Computed values

According to r²SCAN+rVV10, a tin atom occupying a silicon lattice site (Sn$_{\mathrm{Si}}$) in davemaoite (calcium metasilicate) in Pm$\bar{3}$m (site fraction 1/8) (remark: doubtful: it includes the strain energy of another functional's geometry) has a substitution energy of 4.71 eV.

At the DFT (PBEsol) level, the (0001) surface of rhodium metal in R$\bar{3}$m (4.4 Å slab) shows a density of states within about 0.2 eV of the Fermi level of 1.772 states/eV per atom.